Simulation summary

crystal & symmetry & theory & result \\
\hline
ScMg$_{3}$Cu$_{8}$ & R3m & r2SCAN & unscreened plasma energy of free electrons 5.01 eV; least unscreened plasma energy over polarisations 4.67 eV; lowest plasmon 11.50 eV; plasmonic quality −ε1/ε2 at 633 nm 1.0; sunlight absorbed by an opaque piece 25 %; daylight through a 10 nm film 32 % \\
CuNiSe$_{2}$ & P$\bar{1}$ & r2SCAN & unscreened plasma energy of free electrons 3.37 eV; least unscreened plasma energy over polarisations 2.85 eV; lowest plasmon 19.79 eV; plasmonic quality −ε1/ε2 at 633 nm 0.37; sunlight absorbed by an opaque piece 46 %; daylight through a 10 nm film 41 % \\
La2Rh5P2 & P4/mmm & r2SCAN & unscreened plasma energy of free electrons 3.30 eV; lowest plasmon 12.54 eV; plasmonic quality −ε1/ε2 at 633 nm 0.05; sunlight absorbed by an opaque piece 43 %; daylight through a 10 nm film 25 %; width of hyperbolic range 0.00 eV \\
NbNiAuZn & P4mm & r2SCAN & unscreened plasma energy of free electrons 6.12 eV; least unscreened plasma energy over polarisations 4.49 eV; lowest plasmon 13.16 eV; plasmonic quality −ε1/ε2 at 633 nm 0.35; sunlight absorbed by an opaque piece 36 %; daylight through a 10 nm film 30 % \\
ScIr$_{2}$ & P6$_{3}$/mmc & r2SCAN & unscreened plasma energy of free electrons 2.17 eV; least unscreened plasma energy over polarisations 1.72 eV; lowest plasmon 21.20 eV; sunlight absorbed by an opaque piece 36 %; daylight through a 10 nm film 12 %; width of hyperbolic range 0.00 eV \\
Rh$_{4}$CuGa$_{3}$ & R$\bar{3}$m & r2SCAN & unscreened plasma energy of free electrons 5.06 eV; least unscreened plasma energy over polarisations 4.66 eV; lowest plasmon 19.98 eV; sunlight absorbed by an opaque piece 44 %; daylight through a 10 nm film 26 %; width of hyperbolic range 0.00 eV \\
Y$_{5}$Rh$_{4}$Ir & P4/mmm & r2SCAN & unscreened plasma energy of free electrons 3.95 eV; least unscreened plasma energy over polarisations 3.74 eV; lowest plasmon 10.62 eV; plasmonic quality −ε1/ε2 at 633 nm 0.64; sunlight absorbed by an opaque piece 39 %; daylight through a 10 nm film 47 % \\
SrIrGa & P$\bar{6}$m2 & r2SCAN & unscreened plasma energy of free electrons 4.48 eV; least unscreened plasma energy over polarisations 2.97 eV; lowest plasmon 6.47 eV; plasmonic quality −ε1/ε2 at 633 nm 0.01; sunlight absorbed by an opaque piece 46 %; daylight through a 10 nm film 23 % \\
ScTiGa & P4/nmm & r2SCAN & unscreened plasma energy of free electrons 3.10 eV; least unscreened plasma energy over polarisations 1.69 eV; lowest plasmon 15.06 eV; plasmonic quality −ε1/ε2 at 633 nm 0.27; sunlight absorbed by an opaque piece 44 %; daylight through a 10 nm film 33 % \\
Sc$_{4}$Pt$_{3}$Sn & R$\bar{3}$m & r2SCAN & unscreened plasma energy of free electrons 4.01 eV; least unscreened plasma energy over polarisations 3.36 eV; lowest plasmon 12.92 eV; plasmonic quality −ε1/ε2 at 633 nm 0.25; sunlight absorbed by an opaque piece 42 %; daylight through a 10 nm film 42 % \\
Mg$_{2}$Ni$_{2}$AuZn$_{5}$ & P4/mbm & r2SCAN & unscreened plasma energy of free electrons 5.57 eV; least unscreened plasma energy over polarisations 5.18 eV; lowest plasmon 13.10 eV; plasmonic quality −ε1/ε2 at 633 nm 0.70; sunlight absorbed by an opaque piece 29 %; daylight through a 10 nm film 25 % \\
La$_{5}$Se$_{6}$ & C2/m & r²SCAN+rVV10 & unscreened plasma energy of free electrons 3.54 eV; least unscreened plasma energy over polarisations 3.18 eV; lowest plasmon 1.56 eV; width of clear window above plasmon 0.13 eV; sunlight absorbed by an opaque piece 64 %; daylight through a 10 nm film 75 % \\